{"formula": "C₂LiO₂", "sg": "C2/m", "case": "C vacancy, 4i, frac. coords. 0.36 0 0.33, growth conditions minimizing the defect's E_form", "xc": "r²SCAN with HSE06 band edges", "formation energy with Fermi level in mid gap [eV]": 0.92}
{"formula": "Se₂Si", "sg": "I4/mcm", "case": "self-trapped electron", "xc": "r²SCAN+rVV10", "remark": "no self-trapped carrier was found", "trapping energy [eV]": 0.00}
{"formula": "AlB₃Ba₃O₉", "sg": "R-3", "case": "O vacancy, 18f (0.04, 0.14, 0.38), growth conditions giving the lowest defect formation energy", "xc": "r²SCAN with HSE06 band edges", "formation energy with Fermi level in mid gap [eV]": 0.96}
{"formula": "Ba5ZrN4F2", "sg": "Amm2", "case": "(100) surface, ending in BaF2 over Ba2N, from the bulk band edges", "xc": "HSE06", "remark": "The ionisation energy lies outside the usual range, so it may be wrong", "electron affinity [eV]": 0.20}
{"formula": "BFe", "sg": "Cmcm", "case": "(111) facet, outermost layer B, subsurface Fe", "xc": "r2SCAN", "work function [eV]": 5.03, "lab value": "BFe (Pnma): work function 3.6 eV"}
{"formula": "ordered Ca₃BiAs₀.₅P₀.₅", "sg": "P2₁/c", "case": "As vacancy, at the defect's most favorable μ limit", "xc": "r²SCAN+rVV10 with HSE06 band edges", "formation energy with Fermi level in mid gap [eV]": 1.48}
{"formula": "BeCdS₂", "sg": "I-42d", "case": "substitutional Cl on the S site, at the defect's most favorable μ limit", "xc": "r²SCAN with HSE06 band edges", "remark": "further charges may be stable", "formation energy with Fermi level in mid gap [eV]": 0.44}
{"formula": "Ca₀.₇₅Sr₀.₂₅WO₄", "sg": "I4₁/a", "case": "random alloy", "xc": "r2SCAN", "volume [Å³ per atom]": 13.4}